lead metatantalate(11-1) [C2/c] was studied in r2SCAN meta-GGA, where its surface energy equals 0.81 J/m².
Within r2SCAN+rVV10, In₄BiTe₂(110) [I4₁/amd] is found to have a surface energy of 0.36 J/m².
Within r2SCAN meta-GGA, the (102) surface of CuAlSi2As4 [I-42m] is found to have a surface energy of 0.76 J/m².
Within r2SCAN meta-GGA, VMn₂Co₃Ge₃(110) [Ima2] is found to have a surface energy of 1.82 J/m².
Within r2SCAN+D4, Mo₂Si₃As₃SeS₃(10-13) [P-6] (remark: may be polar) is found to have a surface energy of 0.86 J/m².
Within r2SCAN+rVV10, Ti₄Ge₂N₇(0001) [R-3m] is found to have a surface energy of 0.24 J/m².
Within r2SCAN meta-GGA, LuPtSn(11-21) [P-62m] is found to have a surface energy of 1.14 J/m².
Within r2SCAN+rVV10, W₂Si₃As₃TeS₃(10-13) [P-6] (remark: may be polar) is found to have a surface energy of 0.89 J/m².